Q: What does DFT (PBE) give for CoGe<sub>6</sub>Ni<sub>2</sub> in I4/mmm, #139?
A: The mean density of states in a window of roughly ±0.2 eV centred on E<sub>F</sub> is 0.336 states/eV per atom.

Q: What does r2SCAN meta-GGA give for Fe<sub>4</sub>Ni in C2/m, #12 (+3% equibiaxial strain in (100)) (remark: doubtful: it includes the strain energy of another functional's geometry)?
A: The E<sub>strained</sub> − E<sub>unstrained</sub> is -12.40 meV/atom.

Task: estimate the DFT (PBEsol) result for ordered BiIn<sub>0.5</sub>Ga<sub>0.5</sub>O<sub>3</sub> in P-6m2, #187 (at 6 gigapascals).
Answer: atomic volume 13.8 Å³/atom

Q: What does DFT (PBEsol) give for ordered Ta<sub>0.5</sub>Nb<sub>0.5</sub>N in Pmm2, #25?
A: The formation enthalpy is -1.35 eV per atom.

Q: What does PET-OMAD-S (machine-learned potential) give for Li<sub>7</sub>Pb<sub>2</sub> in Cmmm, #65?
A: The Hill-averaged shear modulus G<sub>H</sub> is 18.22 GPa, the VRH-averaged elastic modulus E is 43.66 GPa, the VRH Poisson's ratio is 0.198, the longitudinal sound speed in the polycrystalline material is 3.201 km/s, the polycrystalline transverse sound velocity is 1.964 km/s and the Debye temperature from elastic constants is 245.9 K.

Task: estimate the MACE-MPA-0 (machine-learned potential) result for N<sub>6</sub>Nb<sub>5</sub>Ta in P-6m2, #187.
Answer: incompressibility 348 GPa

Task: estimate the r2SCAN+rVV10 result for In<sub>8</sub>SSe<sub>6</sub>W in P3m1, #156 (at 1 gigapascals).
Answer: length of lattice vector a 3.941 angstrom, length of lattice vector c 32.34 angstrom, density 6.139 g cm⁻³, average nearest-neighbor distance ⟨d<sub>NN</sub>⟩ 2.610 angstrom, shortest Se–neighbor distance in the first coordination shell 2.455 angstrom and maximum distance from Se to its first-shell neighbors 2.628 angstrom

Q: What does DFT (PBE) give for ordered In<sub>0.5</sub>Ga<sub>0.5</sub>Sb<sub>0.5</sub>As<sub>0.5</sub> in I2<sub>1</sub>2<sub>1</sub>2<sub>1</sub>, #24?
A: The incompressibility is 46 GPa.